Calculated properties

When the reaction O-H* + SiH3Me → O-SiH2Me* + H2 (first ligand exchange) on α-cristobalite SiO$_2$(101) with a single-silanol density of 4.9 nm⁻² (1.63 nm² supercell) is calculated with HSE06-D3(BJ)//r²SCAN+rVV10 (remark: not checked against measurements), the reactant adsorption energy (negative if bound) is -0.37 eV, the net energy change from isolated reactants to isolated products is -0.92 eV, the E$_{rxn}$ at the preferred site among those considered (non-interacting reactants to non-interacting products) is -1.07 eV, the E(adsorbed products before desorption) − E(separated reactants) is -0.98 eV and the volatile by-product desorption energy is 0.06 eV.